DFT results

DFT-HSE06 gives interstitial N neighboring Hf-site Zr in monoclinic HfO2 [P2_1/c] (charge 0, spin 1/2, about C1 symmetry, nucleus: O with 1 N at 1.38 Å, 2 Hf at 2.16 to 2.22 Å and 1 Zr at 2.32 Å, 1.38 Å from the atom with the most spin) (remark: this charge is never the stable one) an isotropic ¹⁷O hyperfine coupling a of -21.0 MHz, an axial ¹⁷O hyperfine coupling b (A∥ = a + 2b) of -36.9 MHz, a quadrupole coupling eQVzz/h of ¹⁷O of -9.62 MHz, a field-gradient asymmetry η of 0.29, a net spin on the atom (in its Voronoi cell) of 0.195 electrons and a net s spin on the atom (in its PAW sphere) of 0.003 electrons.
transition-state theory on HSE06-D3(BJ)//r2SCAN+rVV10 gives the etch step (*O)SiF(CH3)2 + HF(g) + H2O(g) → *OH + H2O(g) + SiF2(CH3)2(g) (HF breaking the last Si-O back bond, with H2O as the proton's relay) on α-cristobalite SiO2(101) with 4.9 single silanols per nm² (1.63 nm² cell) (remark: r2SCAN+rVV10 missed its lab check on barriers; the products lie above the transition state) a log10 of the rate constant of crossing the barrier in s⁻¹ (from the adsorbed state, 25 °C) of -3.8, a log10 of the rate constant of crossing the barrier in s⁻¹ (from the adsorbed state, 250 °C) of 2.9 and a log10 of the rate constant of crossing the barrier in s⁻¹ (from the adsorbed state, 600 °C) of 6.5.
LAK on r2SCAN geometries gives a Ga atom (bonded to 5 O; 3.99 Å from the defect) at interstitial H (charge -1; as a hydroxyl; nearest metals Ga at 2.5 Å, In at 2.7 Å, In at 2.9 Å, In at 2.9 Å and In at 3.0 Å) in amorphous InGaZnO_x (In/Ga/Zn molar ratio 3/2/1) (remark: such values missed their lab check; a learned potential made the glass; it may ionize in a larger cell; metals trap two of the electrons, and in HSE06 such forms are almost never as stable as charge +1; includes a lasting rearrangement of the glass) a quadrupole coupling C_Q of ⁷¹Ga of 17.8 MHz.
DFT-PBEsol predicts that the band of the Mo-O stretch of O bonded to Mo (mixed with the twist of NH2 bonded to Al and Mo; bend of NH bonded to three Al; the lower in wavenumber of 2 such; one mode per cell) at the reacting site after the step N-H* + MoO2Cl2 → N-MoO2Cl* + HCl on AlN(10-10) slab with a single H adsorbed on every top-layer N and a single NH2 on every top-layer Al (A_cell = 0.9 nm²) (remark: not checked against measurements; the product may have lower forms) has an infrared intensity (per cell, field normal to the surface) of 28 km/mol.
DD-RSH-CAM predicts that Si-site Er in Si2CN4 [Aea2] (remark: this method missed its lab check) has a highest stable charge of 3 e and a lowest stable charge of -1 e.
r2SCAN+rVV10 predicts that the initially clean (100) surface of ZrN after 7.2 N per nm² have each been replaced by 3 F (A = 0.84 nm² per surface cell) (remark: a rebuilt layer, which a real surface needn't reach; from a provisional projection) has a mean ICOHP of the intact back bonds to N before the modification (lifted surface Zr bonded to 5 F of the added atoms) of -3.57 eV and a mean ICOHP of the intact back bonds to N after the modification (lifted surface Zr bonded to 5 F of the added atoms) of -4.49 eV.
harmonic transition-state theory on optB88-vdW//rev-vdW-DF2 predicts that the reaction Ti(N(CH3)2)3(Cp)* → Ti(N(CH3)2)3* + (Cp)* on Si-terminated C54-TiSi2(111) precovered with 4.4 I per nm² (lateral cell area: 1.82 nm²) (remark: the same calculation in rev-vdW-DF2 missed its lab check on clean surfaces' barriers; the layer rearranges into a higher form than its reference, and a lower one may exist; only an estimate, as no saddle converged; may be too fast, as any rise to the separated fragments isn't counted) has a log10 of the forward rate constant in s⁻¹ (200 °C) of -3.7, a log10 of the forward rate constant in s⁻¹ (300 °C) of -1.2, a log10 of the forward rate constant in s⁻¹ (400 °C) of 0.6 and a log10 of the reaction probability per collision from the gas (300 °C, if the layer doesn't block it) of -12.6.
collision theory for hard spheres 5 Å across predicts that the gas-phase protolysis Sn(N(CH3)2)4 + HI → Sn(N(CH3)2)3I + HN(CH3)2 (remark: not checked against measurements; no saddle was found, and the real rate may be far lower; one step's saddle wasn't found in DFT) has a log10 of an upper bound on the rate constant in cm³ molecule⁻¹ s⁻¹ (100 °C, high-pressure limit) of -9.6, a log10 of an upper bound on the rate constant in cm³ molecule⁻¹ s⁻¹ (200 °C, high-pressure limit) of -9.6, a log10 of an upper bound on the rate constant in cm³ molecule⁻¹ s⁻¹ (300 °C, high-pressure limit) of -9.5 and a log10 of an upper bound on the rate constant in cm³ molecule⁻¹ s⁻¹ (400 °C, high-pressure limit) of -9.5.
DFT-r2SCAN predicts that Ge on Zr's site next to La on Zr's site in monoclinic ZrO2 [P21/c] (in its lowest form at each charge) (remark: not checked against measurements) has a relaxation volume (charge -1, Fermi level at the valence band top) of 10.5 Å³, a relaxation volume (charge -1, Fermi level at the conduction band bottom) of 10.4 Å³, a slope of the formation energy with tensile biaxial strain in the (001) plane (charge -1, Fermi level at the valence band top) of -60 meV/% and a slope of the formation energy with tensile strain under uniaxial stress along [100] (charge -1, Fermi level at the valence band top) of -92 meV/%.
HSE06-D3(BJ)//r2SCAN+rVV10 predicts that the reaction Hf(OiPr)3* + F* → Hf vacancy + HfF(OiPr)3(g) at a top Hf atom (originally bonded to 6 F; already out on the surface, 6.3 Å from its lattice site) on fluorinated m-HfO2(-111) with 18.3 F/nm² (for a reconstructed variant of the surface, lateral cell area 1.31 nm²) (remark: not checked against measurements; includes a rearrangement of the surface; the surface has many rebuilt forms, and lower ones may exist; the surface is metastable, as it has a lower form) has a desorption energy of the etch product of 3.64 eV.
optB88-vdW//rev-vdW-DF2 predicts that the reaction NiCl2* + H* → NiCl* + HCl* on Si-terminated NiSi2(111) precovered with 7.8 H per nm² (1.15 nm² cell) (remark: the same calculation in rev-vdW-DF2 missed its lab check on clean surfaces' barriers; the layer rearranges into a higher form than its reference, and a lower one may exist; it may split as it lands) has an activation barrier from the separately adsorbed reactants of 1.16 eV.
LC-ωPBE-D3(BJ)/SMD//B3LYP-D4 predicts that the aqueous cleavage of the Si-Si bond of SiH(OSiH3)(SiH3)-SiH3 (a cluster model of silicon's native oxide) by HF2⁻ with NH4⁺ (3 more waters included explicitly, 1 mol dm⁻³ etchant with its components already associated, proceeds associatively) (remark: this method missed its lab check; B3LYP-D4 and ωB97M-V disagree, so the saddle may be misplaced) has a Gibbs energy barrier at 25 °C (largest rise from the reactants or any minimum reached first) of 96.5 kJ/mol and a log10 of the Eyring rate per bond in s⁻¹ (25 °C, 1 mol/L of preassociated etchant) of -4.1.
ωB97M-V/SMD//B3LYP-D4 gives the aqueous cleavage of the Ge-Ge bond of GeH2(GeH3)-GeH3 (a cluster model of germanium) by water (1 further explicit water, in pure water, direct path with no adduct) (remark: this method missed its lab check; a lower path may exist; ωB97M-V's barriers for Ge and SiGe are far above those from measured etch rates) a Gibbs energy barrier at 25 °C (largest rise from the reactants or any minimum reached first) of 191.4 kJ/mol and a log10 of the Eyring rate per bond in s⁻¹ (25 °C, in pure water) of -20.7.
DFT-r2SCAN predicts that Be on B's site next to S on N's site in BN [F-43m] (charge 0) (remark: such values missed their lab check, which had only other elements) has an initial-state B 1s binding-energy shift from the perfect crystal (mean over 3 atoms 2.3 Å from the defect's centre) of -0.02 eV, an initial-state B 1s binding-energy shift from the perfect crystal (mean over 5 atoms 2.7 Å from the defect's centre) of -0.08 eV, an initial-state B 1s binding-energy shift from the perfect crystal (mean over 3 atoms 3.1 Å from the defect's centre) of -0.19 eV and an initial-state B 1s binding-energy shift from the perfect crystal (mean over 2 atoms 3.9 Å from the defect's centre) of 0.25 eV.
optB88-vdW//rev-vdW-DF2 predicts that Ir(acac)3* → Ir(CH3C(O)CC(CH3)O)(acac)2* + H* on B-modified Ir(211) (B coverage 2.2 nm⁻²) (1.82 nm² cell, acac: acetylacetonate) (remark: the same calculation in rev-vdW-DF2 missed its lab check on clean surfaces' barriers; the clean surface was searched harder than the layer) has an energy of the transition state less that on the clean surface, both relative to the gas of 0.61 eV.
PBE0-D3(BJ)/SMD//B3LYP-D4 predicts that Sc–O bond cleavage in Sc(OH)F(H2O)-OSc(OH)2(H2O) (a cluster model of Sc2O3) by HF in aqueous solution (extra explicit waters: 3, etchant: 1 M, path: new group binds to the metal first) (remark: this method missed its lab check; the change with temperature is unreliable; the metal has fewer neighbors than in many solids, so may react far more easily than its film; the metal may hold too few waters; ωB97M-V's barriers on metals are below measured ones; forms with a further bridge, which can be much lower, were left out) has a log10 of the Eyring rate per bond in s⁻¹ (80 °C, 1 mol/L of etchant) of 6.7.
HISS gives an O vacancy with added F near the interface of monoclinic HfO2(001) on amorphous SiO2 (0.6 Å into the amorphous SiO2 from interface 1) (remark: one site in one model; not checked against measurements) a passivation reaction energy (negative if exothermic) exchanging atoms with F2 molecules (Fermi level at mid-gap of monoclinic HfO2) of -3.97 eV and a passivation reaction energy (negative if exothermic) from HF, releasing 1/2 H2 (Fermi level at mid-gap of monoclinic HfO2) of -0.93 eV.
r2SCAN+rVV10 predicts that the reaction Al-O + H2O → Al-OH + H-O of one molecule with one Al-O bond in amorphous LaAlO3 (mean over 3 typical bonds) (remark: barely checked against measurements; a learned potential made the glass; probably about 0.2 eV too low, to judge by coupled cluster on molecules; the search is unsure in glasses with a metal; many such bonds gave no path; at some sites the attacked bond doesn't fully break) has a transition-state energy (relative to the free gas and the empty glass) of 1.07 eV.
harmonic transition-state theory on RPBE//rev-vdW-DF2 gives the reaction Ru(cyclo[C(C(CH3)2)CHCHC(CH3)CHCH])* → Ru* + cyclo[C(C(CH3)2)CHCHC(CH3)CHCH]* on Ru(10-11) (remark: an adsorbate's ring lies on the surface, and has nearly left its metal) a log10 of the forward rate constant in s⁻¹ (200 °C) of -2.6, a log10 of the forward rate constant in s⁻¹ (300 °C) of 0.0 and a log10 of the forward rate constant in s⁻¹ (400 °C) of 1.8.
B3LYP-D4/C-PCM gives Si(CH3)(NH2)2–NHSiH3 + H2O (aqueous Si–N cleavage assisted by NH3, SiCN cluster model) (associative pathway, 3 additional explicit waters, etchant concentration 1 mol/L) (remark: this method missed its lab check; ωB97M-V's Si-N barriers are far below those from measured etch rates) a Gibbs energy rise at 25 °C (between the two points that set ωB97M-V's barrier) of 88.6 kJ/mol.
DFT-r2SCAN predicts that GaN (P63mc) with Zr on 1.39% of the Ga sites (6.1×10²⁰ cm⁻³) (periodic array of neutral dopants, at the undoped r2SCAN lattice, no spin-orbit coupling) (remark: not checked against measurements) has a mean energy of the Zr d level in the conduction band (above the valence band edge) of 4.17 eV, a bottom of the Zr d level in the conduction band (above the valence band edge) of 3.90 eV, a top of the Zr d level in the conduction band (above the valence band edge) of 4.77 eV, a filling of the Zr d level in the conduction band of 0.0 % and a share on Zr of the Zr d level in the conduction band of 52 %.
DFT-HSE06 gives Al-site W in α-Al2O3 (total magnetic moment 0 μB for q = +3 and 1 μB for q = +2) (remark: a lower state was found; such values missed their lab check) an emission width at 0 K (hole capture at charge +2) of 0.73 eV.
HSE06 on r2SCAN geometries predicts that an O atom (bonded to 1 In and 2 Ga; 2.71 Å from the defect) at an O vacancy holding one H (charge -1; as H on metal; the missing O was bonded to 3 Ga; nearest metals Ga at 1.6 Å, Ga at 1.7 Å, Ga at 2.1 Å, Ga at 3.4 Å and Ga at 3.5 Å) in amorphous InGaZnO_x (In/Ga/Zn molar ratio 1/4/1) (remark: such values missed their lab check; a learned potential made the glass; metals trap two of the electrons, and in HSE06 such forms are almost never as stable as charge +1) has a quadrupole coupling C_Q of ¹⁷O of 3.80 MHz.
DFT-PBEsol gives Hf_i migration in wurtzite BeO (path: the lowest for long-range travel within one plane, charge +2) (remark: a rival form or path lies close; not checked against measurements) a lowest principal value of the saddle's elastic dipole less the ground state's orientation average (positive if it expands the crystal) of -2.1 eV, a middle principal value of the saddle's elastic dipole less the ground state's orientation average (positive if it expands the crystal) of -1.0 eV and a highest principal value of the saddle's elastic dipole less the ground state's orientation average (positive if it expands the crystal) of 18.7 eV.
r2SCAN+rVV10 on rescaled r2SCAN geometries predicts that Br_i migration in TaN [P-6m2] (in its equilibrium configuration Br kicks out a host N atom and occupies its site) (remark: not checked against measurements; the small cell strains the interstitial, raising its energy; the small cell strains the saddle, raising its energy; a lower path may have been missed; reaching this path from the most stable site may cost more) has a migration barrier for diffusion in three dimensions (without zero-point energy) of 6.07 eV and a migration barrier for diffusion in three dimensions (with zero-point energy from r2SCAN) of 6.06 eV.
DFT-r2SCAN predicts that an O atom (bonded to 3 In; 2.58 Å from the defect) at interstitial H (charge +1; as a hydroxyl; nearest metals Zn at 2.4 Å, Ga at 2.5 Å, In at 2.7 Å, In at 2.7 Å and In at 3.0 Å) in amorphous InGaZnO_x (In/Ga/Zn molar ratio 5/1/6) (remark: not checked against measurements; a learned potential made the glass; includes a lasting rearrangement of the glass; without the cell's charged background, about 0.2 eV higher per unit of positive charge; with the core hole its sign may differ) has an initial-state O 1s binding-energy shift (relative to its element's mean in the defect-free film) of -0.40 eV and an initial-state O 1s binding-energy shift (relative to the same atom without the defect) of 0.01 eV.
DFT-HSE06 gives a Ge vacancy near the interface of SiO2 on Ge(001) (7.7 Å into the Ge from interface 1, at a site bonded to 4 Ge) (remark: one site in one model) a net spin moment (charge state -1) of 1 μB, a shortest distance across the vacancy, Ge-Ge (charge state -1) of 3.22 Å and a largest Hirshfeld spin of one atom, on Ge (charge state -1) of 0.26 μB.
DFT-HSE06 gives Sb-site O in ordered AlSb0.75As0.25 [P-43m] (ordered phase of the alloy) (remark: spin-orbit coupling matters here, and is left out; this method missed its lab check) a transition level above valence band (+1/-1) of 0.60 eV and a transition level below conduction band (+1/-1) of 0.83 eV.
PBEsol ΔSCF on r2SCAN+rVV10 geometries gives a surface C atom (bonded to H and 3 Si; level with the adsorbate-free surface's top heavy atom) beside reacted EtSH (split into C2H5S (on Si) and H (on C)) on adsorbate-free 4H-SiC(11-20) surface (surface coverage 0.93 nm⁻²) (remark: its lab check passed, but had no case like this; other products may be lower) a core-level C 1s binding energy (from the vacuum level of the adsorbate-free surface, calibrated to one measured line) of 288.70 eV and a core-level C 1s binding-energy shift (relative to the substrate's own line) of 0.60 eV.
rev-vdW-DF2 gives the band of the symmetric Rh-Si stretch of SiH bonded to three Rh (one mode per cell) at the reacting site after the step SiH2Cl* → SiH2* + Cl* (earlier: SiH2Cl2 dissociates at its bond to Cl) on clean Rh(111) (A_cell = 1.0 nm²) (remark: such values missed their lab check in r2SCAN+rVV10; the product may have lower forms) a harmonic wavenumber of 425 cm-1.
DFT-PBEsol gives the band of the N-H stretch of weakly hydrogen-bonded NH bonded to two Si (one mode per cell) at the reacting site after the step N-H* + HfCl4 → N-HfCl3* + HCl on (0001) face of beta-Si3N4 carrying 6.0 NH2 sites and 6.0 NH sites per nm² (A_cell = 1.5 nm²) (remark: not checked against measurements; the product may have lower forms) an infrared intensity (per cell, field normal to the surface) of 15 km/mol.
HSE06 on r2SCAN geometries gives a Ga atom (bonded to 4 O; 2.75 Å from the defect) at interstitial H (charge -1; as H on metal; nearest metals Zn at 1.7 Å, Ga at 1.9 Å, Ga at 2.8 Å, In at 2.8 Å and Zn at 2.9 Å) in amorphous InGaZnO_x (In/Ga/Zn molar ratio 1/3/6) (remark: such values missed their lab check; a learned potential made the glass; usually not the lowest form at this charge) a quadrupole coupling C_Q of ⁷¹Ga of 21.6 MHz.